First-principles data

Within LAK on r2SCAN geometries, a Zn atom (bonded to 4 O; 2.87 Å from the defect) at interstitial H (charge -1; as a hydroxyl; nearest metals Zn at 2.3 Å, Zn at 2.5 Å, Zn at 2.6 Å, Zn at 2.6 Å and Ga at 2.8 Å) in a-Ga-Zn-O (cation ratio Ga:Zn = 1:1) (remark: such values missed their lab check; a learned potential made the glass; metals trap two of the electrons) is found to have a quadrupole coupling C_Q of ⁶⁷Zn of 10.0 MHz. Within r2SCAN with semicore states, a Zn atom (bonded to 4 O at 1.92 to 2.06 Å) in a-Ga-Zn-O (cation ratio Ga:Zn = 1:5) (defect-free quenched configuration #4) (remark: such values missed their lab check; a learned potential made the glass) is found to have a quadrupole coupling C_Q of ⁶⁷Zn of -13.4 MHz. Within LAK on r2SCAN geometries, a Zn atom (bonded to 3 O at 1.84 to 1.90 Å) in amorphous mixed oxide of indium, gallium and zinc in the atomic proportions 1:3:6 (defect-free quenched configuration #7) (remark: such values missed their lab check; a learned potential made the glass) is found to have a quadrupole coupling C_Q of ⁶⁷Zn of 60.9 MHz.